Simulation summary

We ran optB88-vdW on the (010) surface of TaNbAsP [Imm2] (3.4 Å film) and found that its conduction band minimum below the vacuum level is 5.11 eV.
We ran r2SCAN+D3(BJ) on a sheet of AlSe [C2/m, No. 12] (5 layers) and found that its conduction band minimum below the vacuum level is 3.47 eV.
When a sheet of SnPbSe2 is calculated with DFT (r2SCAN), the conduction band minimum below the vacuum level is 3.09 eV.
We ran DFT-LDA on a La$_{2}$YScO$_{6}$(010) slab [Cm, No. 8] (5.6 Å film) and found that its conduction band minimum below the vacuum level is 1.58 eV.
We ran HSE06@PBE on a sheet of InGaSe$_{2}$ [Pm, No. 6] (2 layers) and found that its conduction band minimum below the vacuum level is 4.09 eV.
When a PbCdSSe(11$\bar{2}$0) slab [R3m, No. 160] (10.6 Å film) is calculated with rev-vdW-DF2, the conduction band minimum below the vacuum level is 3.84 eV.
When a CoZnOS(11$\bar{2}$0) slab [P3m1, No. 156] (6.9 Å film) is calculated with DFT (PBEsol), the conduction band minimum below the vacuum level is 5.05 eV.
In the lab, AlAs (zincblende, F-43m) shows an electron affinity of 3.5 eV (298 K). We ran HSEsol on an AlAs(110) slab (8.0 Å film) and found that its conduction band minimum below the vacuum level is 4.07 eV.
When the (010) surface of ScCu3In2O6 [C2/m] (14.8 Å film) is calculated with PBE+U, the conduction band minimum below the vacuum level is 3.55 eV.
When a HfTiO$_{4}$(100) slab [I$\bar{4}$m2, No. 119] (7.8 Å film) is calculated with HSE03, the conduction band minimum below the vacuum level is 3.41 eV.
When In2O3 (Ia-3) is measured, the electron affinity is 4.5 eV. We ran TPSS on the (0001) surface of corundum-type In2O3 [R-3c] (4.9 Å film) and found that its conduction band minimum below the vacuum level is 4.12 eV.
When the (010) surface of Ga6PAs5 [Cm] (18.2 Å film) is calculated with DFT-LDA, the conduction band minimum below the vacuum level is 4.31 eV.
When the point defect Al$_\text{Ge}$ in a sheet of SnGeSSe$_{3}$ (25% Al) is calculated with hybrid DFT (HSE06) (remark: doubtful), the conduction band minimum below the vacuum level is 6.06 eV.
We ran optB88-vdW on a 2D slab of GeBiSbTe4 [R3m, no. 160] (2 ML) (remark: doubtful) and found that its conduction band minimum below the vacuum level is 4.43 eV.
We ran PBE0@PBE on an InGa$_{5}$As$_{6}$(010) slab [Cm, No. 8] (12.2 Å film) and found that its conduction band minimum below the vacuum level is 3.50 eV.
When an InGa$_{2}$SbAs$_{2}$(11$\bar{2}$0) slab [P3m1, No. 156] (6.4 Å film) is calculated with DFT (r2SCAN), the conduction band minimum below the vacuum level is 4.49 eV.